Calculated properties

HSE predicts that Ta2RuO7F [Cmmm] has a calculated least direct gap of 1.91 eV.
r2SCAN+rVV10 gives Sc3SBr7 [P3m1] a mean Bader charge (Sc) of 1.90 e, a mean Bader charge (S) of -1.14 e and a mean Bader charge (Br) of -0.65 e.
r²SCAN predicts that BaLa8Ir5 [C2/m] has an electrons per atom (filled shells, Ba 5p) of 6.0, a band centre from the Fermi level (filled shells, Ba 5p) of -14.87 eV, an electrons per atom (filled shells, La 5d) of 2.1, a band centre from the Fermi level (filled shells, La 5d) of -2.25 eV, an electrons per atom (filled shells, La 4f) of 0.2 and a band centre from the Fermi level (filled shells, La 4f) of -2.27 eV.
r2SCAN+rVV10 shifted to the HSE06 gap predicts that tetraphosphorus heptoxide [P2_1/c] has a refractive index at long wavelengths of 1.74, an electronic permittivity of 3.03, a refractive index at 589 nm of 1.77, a birefringence at long wavelengths of 0.050, a birefringence at 589 nm of 0.054 and a Abbe number of 38.
r2SCAN+rVV10 gives La3SrAs4 [P2/c] a nearest neighbours (La–As) of 3.03 Å and a nearest neighbours (Sr–As) of 3.15 Å.
HSE predicts that MoScSr2O6 [C2/m] has a sizes of the largest moments within atomic spheres (Mo) of 0.49 μB.
r2SCAN+rVV10 gives BiSnLa4O [Cmcm] a mean Bader basin volume (La) of 25.9 Å³, a mean Bader basin volume (Sn) of 45.1 Å³, a mean Bader basin volume (Bi) of 45.8 Å³ and a mean Bader basin volume (O) of 13.0 Å³.
r²SCAN predicts that the 193Ir nuclear gamma resonance (NGR) spectrum of Ir2Sr2Si [C2/c] has an isomer shift against Ir metal (Ir) of 1.28 mm/s.